When Ag3VO4 (C2/c) is calculated with r2SCAN+U, the bulk modulus is 71 GPa.
We ran DFT-r2SCAN on cubic MoYBaKO$_6$ (F$\bar{4}$3m, #216) and found that its bulk modulus is 144 GPa.
When hexagonal Rh$_4$Ru$_7$Li (P$\bar{6}$m2, #187) is calculated with DFT-r2SCAN, the bulk modulus is 239 GPa.
We ran DFT-r2SCAN on Hf5Si3 (P63/mcm) and found that its bulk modulus is 147 GPa.
When cubic SnTi$_6$Te (Pm$\bar{3}$, #200) is calculated with r2SCAN+rVV10, the bulk modulus is 117 GPa.
When trigonal GeSiHI (P3m1, #156) is calculated with r2SCAN+rVV10, the bulk modulus is 27 GPa.
We ran DFT-r2SCAN on orthorhombic ZnMgNa$_2$P$_2$ (Pna2$_1$, #33) and found that its bulk modulus is 52 GPa.
When cubic MoTa$_3$C$_4$ (Pm$\bar{3}$m, #221) is calculated with DFT-r2SCAN, the bulk modulus is 341 GPa.
We ran r2SCAN+rVV10 on tetragonal VTaO$_5$ (P4/n, #85) and found that its bulk modulus is 61 GPa.
When monoclinic Hf$_8$AgNdCa$_2$Ba$_4$O$_{24}$ (Pm, #6) is calculated with DFT-r2SCAN, the bulk modulus is 164 GPa.
We ran r2SCAN+U on CrBO3 (R-3c) and found that its bulk modulus is 214 GPa.
We ran DFT-r2SCAN on cubic PtP$_3$ (Im$\bar{3}$, #204) and found that its bulk modulus is 141 GPa.